Computed values

gas-phase reaction TiCp2(OiPr)2 → TiCp2(OH)(OiPr) + propene by transition-state theory on ωB97M-V//PBE0-D3(BJ) (remark: not checked against measurements) → log10(k∞/s⁻¹) at 200 °C -15.1, log10(k∞/s⁻¹) at 300 °C -10.1, log10(k∞/s⁻¹) at 400 °C -6.5
O-site vacancy in amorphous quaternary In–Ga–Zn–O, In:Ga:Zn = 3:1:1, 168-atom model no. 4 by r2SCAN meta-GGA (remark: a learned potential made the glass; not checked against measurements; the RPA puts such levels lower in energy) → EC − ε(+2/0) with each charge state at its lowest-energy site -0.53 eV
HNMe2 adsorbed on Ge(100)-(2×1), with one OH and one H on each dimer, and every OH on the same side of the row, coverage 0.78 per nm², intact by ωB97M-V//r²SCAN+rVV10 (remark: not checked against measurements) → E_slab+ads − E_slab − E_ads,free -0.74 eV
Mo(CO)2(PF3)(g) dissociating to Mo(CO)(PF3)(g) and CO(g) by PBE0-D3(BJ)//ωB97X-D3(BJ) (remark: not checked against measurements; a ground state's spin is unsure) → bond dissociation energy (BDE) at 0 K 2.81 eV
Zn-Ti co-doped wurtzite GaN with 12.5% Zn and 12.5% Ti on the cation sites, zero stress, one Ga36Zn6Ti6N48 special quasirandom structure (SQS), single-domain by DFT (PBEsol) (remark: the same calculation in r2SCAN+rVV10 missed its lab check) → piezoelectric strain coefficient d33 4.5 pm/V, piezoelectric strain coefficient d31 -2.1 pm/V, piezoelectric strain coefficient d15 -3.0 pm/V, clamped-film piezoelectric coefficient d33,f along c 3.08 pm/V
gas-phase dissociative ionization e⁻ + SbCl2(OEt) → SbCl2⁺ + OEt + 2 e⁻ by ωB97M-V//ωB97X-D3(BJ) (remark: not checked against measurements; a structure keeps a stray imaginary mode) → Eth (thermochemical, 0 K) 11.38 eV
bare Mo(110), N atom (bonded to 2 H, and to 2 Mo of the surface) of intact adsorbed NH2, coverage 0.89 per nm² by r²SCAN on r²SCAN+rVV10 geometries → N Bader charge (ground state) -1.35 e, atoms-in-molecules (AIM) charge on N with the core vacancy present and its charge counted -1.40 e, Bader electrons gained by the adsorbate upon core-hole creation (overestimates the charge transfer) 0.51
m-HfO2, N interstitial (N(i)), total spin moment of 0 μB in the +1 charge state and 1 μB in the 0 charge state, with a metastable structure in the 0 charge state by HISS (remark: depends on the cell's size; from an extrapolated curve; such values missed their lab check) → energy released on relaxing charge state 0 from the equilibrium geometry of charge state +1 to its own 0.82 eV, SHR in charge state 0, from the geometry of charge state +1 21